Calculated properties

1. Ti2AlN [P6_3/mmc], substitutional Au impurity at the Ti site: DFT-r2SCAN (remark: not checked against measurements) heat of solution of gold (references: bulk Au and bulk Ti) 2.87 eV
2. SiH2I2 adsorbed on Si-terminated CoSi2(111) precovered with 2.7 Me-amd per nm², 1.49 nm² cell, Me-amd: N,N'-dimethylacetamidinate: optB88-vdW//rev-vdW-DF2 (remark: the same calculation in rev-vdW-DF2 missed its lab check on clean surfaces; the layer has a lower arrangement that the search missed) adsorption energy, with more negative values meaning stronger binding -0.88 eV
3. α-cristobalite SiO2(101) with 4.9 single silanols per nm², C atom (in C8H11O2Si; bonded to H and 2 C; one of 5 alike) of the adsorbed product of the step O-H* + SiPh(OMe)3 → O-SiPh(OMe)2* + MeOH, coverage 0.61 per nm²: r2SCAN ΔSCF on r2SCAN+rVV10 geometries (remark: not checked against measurements; the product may have lower forms) core-level C 1s binding-energy shift (relative to C bonded to H and 2 C in gaseous SiPh(OMe)3, a mean over 2 such atoms) 0.30 eV, initial-state part of the C 1s shift (relative to C bonded to H and 2 C in gaseous SiPh(OMe)3, a mean over 2 such atoms) 0.70 eV, final-state (screening) part of the C 1s shift (relative to C bonded to H and 2 C in gaseous SiPh(OMe)3, a mean over 2 such atoms) -0.40 eV
4. Ge–Ge bond cleavage by water in the Ge cluster model GeH2(GeH3)-GeH3 in the aqueous phase, direct mechanism in pure water, no adduct, 2 extra explicit H2O: ωB97M-V/SMD//B3LYP-D4 (remark: this method missed its lab check) G(reactant complex) − G(separated reactants) at 25 °C 22.3 kJ mol⁻¹, free energy of the first transition state (Ge–O bond formation, Ge–Ge bond breaking and hydrogen transfer) with respect to the isolated reactants at 25 °C 175.5 kJ mol⁻¹, ΔG(separated reactants → intermediate) at 25 °C, with the bond cleaved and a new substituent on the central atom 170.8 kJ mol⁻¹, ΔGPC relative to isolated reactants (T = 25 °C) 40.4 kJ mol⁻¹
5. a-InGaZnO4 obtained at a quenching rate of 3 K ps⁻¹, Ga atom (neighbours O at 1.85, 1.88 and 1.92 Å; H at 1.93 Å; nearest metal Ga at 2.59 Å; 1.86 Å from the defect) with the most spin in its sphere at an O vacancy holding one H (charge 0; as H on metal; the missing O was bonded to 3 Ga; nearest metals Ga at 1.7 Å, Ga at 1.9 Å, Ga at 2.2 Å, Ga at 3.0 Å and Zn at 3.4 Å): DFT-r2SCAN (remark: not checked against measurements; a learned potential made the glass; this method's Ga and In couplings were 30 to 70% too small in two measured radicals; the isotropic part lacks core polarization; this form is never the stable one in HSE06) isotropic component of the ⁶⁹Ga hyperfine coupling tensor 1384 MHz, ⁶⁹Ga principal hyperfine coupling (smallest in magnitude) 1332 MHz, principal ⁶⁹Ga hyperfine coupling constant of intermediate magnitude 1334 MHz, ⁶⁹Ga hyperfine coupling Azz (largest-magnitude principal value) 1487 MHz
6. gas-phase protolysis MoH2Cp2 + HBr → MoHCp2Br + H2: transition-state theory with Eckart tunneling on ωB97M-V//ωB97X-D3(BJ) (remark: this method missed its lab check on rates) log₁₀ reaction probability per collision (100 °C, high-pressure limit) -15.3, log₁₀ reaction probability per collision (200 °C, high-pressure limit) -12.8, log₁₀ reaction probability per collision (300 °C, high-pressure limit) -11.1, log₁₀ reaction probability per collision (400 °C, high-pressure limit) -10.0
7. β-Ga2O3 [C2/m], Zr-H pair (Zr_Ga–H_i), charge 0, at a 6-fold site of Ga, Cs symmetry, local vibrational mode: the 2nd highest of 3: PBEsol at r2SCAN's lattice harmonic wavenumber for a supercell of 80 lattice sites with single-k-point sampling 1241 cm^-1
8. a-InZnO (In:Zn = 5:1), In atom (bonded to 6 O at 2.15 to 2.28 Å), defect-free quenched configuration #4: LAK on r2SCAN geometries (remark: such values missed their lab check, which had only other elements; a learned potential made the glass) ¹¹⁵In quadrupolar coupling constant C_Q -70 MHz
9. Ge vacancy defect near the (001) Ge/HfO2 interface, 1.8 Å into the germanium beneath its HfO2-covered top (001) surface (interface 1), position bonded to 4 Ge: TASK (remark: one site in one model; the defect moves or rebonds away from this site; includes a wider rearrangement of the stack; not converged with the cell's size; the same calculation in HSE06 missed its lab check) U_eff = E(q+1) + E(q−1) − 2E(q) at q = +2 1.13 eV, U_eff = E(q+1) + E(q−1) − 2E(q) at q = +1 0.69 eV
10. aqueous oxidation of the Si-Sb bond of SiH2(OH)-SbH2 (a cluster model of antimony-doped silicon) by ClO⁻, pathway other than the lowest located, oxidation via two or more elementary steps, 3 additional waters treated explicitly, 1 molar etchant: PBE0-D3(BJ)/SMD//B3LYP-D4 (remark: this method missed its lab check; only the oxidant's O transfer was searched, and its Cl transfer may be much faster) Gibbs energy of activation at 25 °C taken as the largest increase from the reactants or any preceding minimum 39.7 kJ mol⁻¹
11. Br-substituted, initially bare wurtzite ZnO(10-10) (1.5 O nm⁻² removed, 2 Br added per O removed), reaction O(surface) + Br2(g) → 2 Br(surface) + 1/2 O2(g), 1.34 nm² slab cell: RPBE//r2SCAN+rVV10 (remark: not checked against measurements; a rebuilt layer, which a real surface needn't reach) mean ΔE_rxn from zero up to this coverage -0.87 eV
12. c-BN, C-vacancy pair (C_B–V_N), charge +1, spin 1/2, about C3v symmetry, nucleus: B with 4 N at 1.55 to 1.58 Å, 2.46 Å from the atom with the most spin, mean of 3 alike: PBEsol on HSE06 geometries isotropic component of the boron-11 hyperfine interaction 16.8 MHz, A_dip(¹¹B) (A∥ = A_iso + 2A_dip) 2.33 MHz, ¹¹B quadrupolar coupling constant CQ 0.40 MHz, Voronoi spin population of the atom 0.020 electrons
13. hafnon (HfSiO4), substitutional Er impurity at the Hf site: DD-RSH-CAM (remark: a lower state may be missing; a charge may not be stable; this method missed its lab check on levels) emission linewidth at room temperature for electron capture by the 0 charge state 0.83 eV
14. Sb monomer on Ag(111), no reaction with the surface: DFT-PBEsol (remark: the same calculation in r2SCAN+rVV10 missed its lab check) atomic binding energy to the surface, referenced to the atom in vacuum (positive if bound) 2.99 eV
15. amorphous oxide with a metal composition of In:Ga:Zn = 2:3:1, In atom (neighbours O at 2.03, 2.08, 2.09 and 2.20 Å; nearest metal Zn at 3.10 Å; 2.44 Å from the defect) at an O vacancy (charge +2; the missing O was bonded to 1 In, 1 Ga and 1 Zn; nearest metals Zn at 2.3 Å, In at 2.4 Å, Ga at 2.6 Å, In at 3.0 Å and In at 3.2 Å): LAK on r2SCAN geometries (remark: such values missed their lab check, which had only other elements; a learned potential made the glass; includes a lasting rearrangement of the glass) ¹¹⁵In quadrupolar coupling constant C_Q 654 MHz, electric field gradient asymmetry parameter 0.28
16. CH3CH(CH2)O adsorbed on Si/Ti-terminated Ti5Si3(0001): rev-vdW-DF2 (remark: the program warned about an electronic state; some starts fell apart, so it may be short-lived) shortest C–Si bond length between adsorbate and surface 2.02 Å, shortest C–Ti bond length between adsorbate and surface 2.58 Å, shortest O–Ti bond length between adsorbate and surface 2.07 Å, intra-adsorbate C–C bond length 1.52 Å, C–O bond length in the adsorbate 1.45 Å
17. dimer-reconstructed Si(100)-(2×1) surface with each dimer atom capped by one Br, etch step (*Si)2SiBr2 + HBr(g) → (*Si)SiBr3 + *SiH (HBr breaking the Si-Si back bond; once the site has reacted with 1 Br2), 1.18 nm² slab cell: r2SCAN+rVV10 (remark: this method missed its lab check on barriers; a higher saddle may lie on the way; a lower path may exist; includes the strain of a crowded layer; one ligand starts as a bridge to another atom; other bonds change too; the saddle covers only a later part of the step; the saddle covers only part of the step) Ea,rev 1.86 eV
18. pre-reaction complex of the gas-phase protolysis Ta(OH)I4 + H2O → Ta(OH)2I3 + HI, singlet spin state: PBE0-D3(BJ)//ωB97X-D3(BJ) (remark: not checked against measurements) H(298 K) − ΣH(free reactants, 298 K) -68.6 kJ mol⁻¹
19. protolysis reaction SnCl4(g) + HN(CH3)2(g) → Sn(N(CH3)2)Cl3(g) + HCl(g): ωB97X-D3(BJ) entropy change of the reaction at 298 K and 1 bar -5.8 J/(mol K), vibrational zero-point term in ΔrH -13.0 kJ mol⁻¹
20. otherwise bare InP(110), reaction AsH2C(CH3)3(g) + CH3* → AsHC(CH3)3* + CH4(g) (exchange with a surface group; the molecule's H atom bonds to the surface group's C atom, and the rest of the molecule stays on the surface) at a surface In atom, with an H-terminated P neighbour, 1.47 nm² supercell: rev-vdW-DF2//r2SCAN+rVV10 (remark: not checked against measurements) adsorption energy prior to reaction, negative for binding -0.90 eV, E(separated products) − E(separated reactants) -1.10 eV, energy of the adsorbed products relative to the separated reactants, before desorption -1.28 eV, desorption energy of the gaseous product 0.18 eV
21. amorphous In-Ga-Zn oxide (In:Ga:Zn = 4:2:3), O atom (neighbours Zn at 1.91 Å (which has 4 O), Zn at 1.97 Å (4 O), In at 2.15 Å (5 O), In at 2.36 Å (6 O); 2.5 Å from the defect) at an O vacancy with one H 3.5 Å away (charge 0; as H on metal; the missing O was bonded to 1 In, 1 Ga and 2 Zn; the metals nearest to the vacant site are In at 1.7 Å, In at 2.2 Å, In at 2.3 Å, Zn at 2.9 Å and Ga at 3.4 Å): DFT-r2SCAN (remark: a learned potential made the glass; this form is never the stable one in HSE06) s-like net spin within the atom's PAW radius 0.003 electrons, p-orbital spin population in the atom's PAW sphere 0.041 electrons
22. hydroxyl-terminated α-Al2O3(0001) (15.3 μ-OH/nm²), band of the symmetric Hf-O stretch of O bonded to two Al and Hf (mixed with the Al-O stretch of O bonded to two Al and Hf; skeletal bend at Al bonded to six O; one mode per cell) at the reacting site after the step O-H* + O-Hf(OH)3* → (O)2Hf(OH)2* + H2O (earlier: HfCl4 binds at O-H and loses Cl as HCl, then H2O replaces the grafted group's Cl with OH, releasing HCl (three times)), 1.4 nm² per periodic cell: DFT-PBEsol (remark: the product may have lower forms) bond length averaged over the stretching bonds 1.961 Å
23. cubic Y2O3 [Ia-3], Al-Al pair (Al_Y–Al_Y), charge +1, spin 1/2, on the Y site with 6 O at a mean 2.28 Å and the Y site with 6 O at a mean 2.28 Å, about C1 symmetry, nucleus: Al with 5 O at 1.85 to 1.97 Å, part of the defect, 1.97 Å from the atom with the most spin: DFT-HSE06 (remark: a lower, rearranged state exists; the isotropic part lacks core polarization) ²⁷Al principal hyperfine constant Aii (smallest in magnitude) -19.9 MHz, intermediate-magnitude principal value of the ²⁷Al hyperfine tensor -22.5 MHz, largest-magnitude principal value of the ²⁷Al hyperfine tensor -22.6 MHz
24. the gas-phase reaction Sc(Me-amd)3 → Sc(CH3NC(CH3)NCH2)(Me-amd) + HMe-amd, HMe-amd: N,N'-dimethylacetamidine, Me-amd: N,N'-dimethylacetamidinate: transition-state theory on r2SCAN-D4//PBE0-D3(BJ) with Lindemann falloff (remark: the same calculation in ωB97M-V missed its lab check on main-group rates; the saddle lies below the separated products; a bond opens before this saddle, over an unknown barrier) upper bound on the rate constant as log10(k/s⁻¹), 300 °C, 100 Pa N2 -7.1